First-principles data

formula  case  method  remark  result
β-Si3N4(0001) with 6.0 OH and 6.0 NH per nm²  band of the antisymmetric Si-O stretch of O bonded to two Si (one mode per cell) at the reacting site after the step O-H* + SiMe3(NMe2) → O-SiMe3* + HNMe2, 1.5 nm² cell  DFT-PBEsol  not checked against measurements; the product may have lower forms; rough, from few k-points  I$_{IR}$ per cell (in-plane, x + y) 160 km/mol
hydroxylated α-Al$_{2}$O$_{3}$(0001) slab bearing 15.3 bridging OH per square nanometer of surface  band of the antisymmetric N-C stretch of CH3 bonded to N (mixed with the bend of OH bonded to two Al; rock of CH3 bonded to N; one mode per cell) at the reacting site before the step O-H* + O-SiMe2(NMe2)* → (O)2SiMe2* + HNMe2 (earlier: SiMe2(NMe2)2 binds at O-H and loses NMe2 as HNMe2), in-plane cell area of 1.4 nm²  DFT-PBEsol  not checked against measurements; rough, from few k-points  I$_{IR}$ per cell (in-plane, x + y) 180 km/mol
OH-terminated α-cristobalite SiO$_{2}$(101) with 4.9 single Si-OH groups per nm²  band of the O-H stretch of hydrogen-bonded OH bonded to Si (one mode per cell) at the reacting site before the step O-MoOCl3* + H → O-MoOCl2* + HCl (earlier: MoOCl4 binds at O-H and loses Cl as HCl), in-plane cell area of 1.6 nm²  DFT-PBEsol  not checked against measurements  IR intensity per cell from the dynamic dipole normal to the surface 190 km/mol
amorphous InGaZnO4 with 6.9 OH per nm²  band of the O-H stretch of hydrogen-bonded OH bonded to Ga and In (one mode per cell) at the reacting site after the step O-H* + O-SiH2(NEt2)* → (O)2SiH2* + HNEt2 (earlier: SiH2(NEt2)2 binds at O-H and loses NEt2 as HNEt2), 1.2 nm² cell  r2SCAN+rVV10  not checked against measurements; one small patch, and a learned potential made the glass; the product may have lower forms  IR intensity per cell from the dynamic dipole normal to the surface 11 km/mol
hydroxylated monoclinic HfO$_{2}$(-111) slab carrying 2.3 bridging and 2.3 terminal OH groups per square nanometer  band of the bend of OH bonded to Hf and Ru (the higher in wavenumber of 2 such; one mode per cell) at the reacting site after the step O-H* + Ru(EtCp)(dmpd) → O-Ru(EtCp)* + Hdmpd (dmpd = 2,4-dimethylpentadienyl), in-plane cell area of 1.3 nm²  DFT-PBEsol  not checked against measurements; the product may have lower forms  IR intensity per cell from the dynamic dipole normal to the surface 21 km/mol
Si(100)-(2×1) with 0.5 ML NH$_{2}$ and 0.5 ML H (one of each on every dimer, NH$_{2}$ all on one side of the row)  band of the symmetric C-H stretch of CH3 bonded to N (3 modes per cell) at the reacting site after the step N-H* + Hf(NEtMe)4 → N-Hf(NEtMe)3* + HNEtMe, in-plane cell area of 1.2 nm²  rev-vdW-DF2  not checked against measurements; the product may have lower forms  IR intensity per cell from the dynamic dipole normal to the surface 93 km/mol
uncovered (0001) face of ruthenium  band of the Si-C stretch of CH3 bonded to Si (mixed with the rock of CH3 bonded to Si; the higher in wavenumber of 2 such; one mode per cell) at the reacting site after the step SiMe3* → SiMe2* + Me* (earlier: SiMe3(NMe2) dissociates at its bond to NMe2), in-plane cell area of 1.0 nm²  rev-vdW-DF2  not checked against measurements; the product may have lower forms  IR intensity per cell from the dynamic dipole normal to the surface 2.4 km/mol
uncovered (110) face of molybdenum  band of the rock of CH3 bonded to O (2 modes per cell) at the reacting site before the step OMe* → H2C=O* + H* (earlier: OMe is adsorbed alone), in-plane cell area of 1.1 nm²  r2SCAN+rVV10  not checked against measurements  IR intensity per cell from the dynamic dipole normal to the surface 0.1 km/mol
uncovered (111) face of rhodium  band of the symmetric Rh-C stretch of CH2 bonded to C and two Rh (mixed with the skeletal bend at CH2 bonded to C and two Rh; skeletal bend at Rh bonded to C and 9 Rh; one mode per cell) at the reacting site before the step Et* + H* → C2H6 (earlier: C2H6 dissociates at a bond to H), in-plane cell area of 1.0 nm²  DFT-PBEsol  not checked against measurements  IR intensity per cell from the dynamic dipole normal to the surface 0.0 km/mol